Simulation summary

Within r²SCAN, the Sb-C pair (Sb_{Si}–C_{i}) in diamond cubic elemental silicon in Fd-3m, No. 227 (charge state -1, Cs symmetry) is found to have an average distance between the defect C and its 3 neighbouring Si atoms in a supercell of 64 lattice sites sampled at a single k-point of 1.779 Å and a net integrated spin magnetization of 0 μB.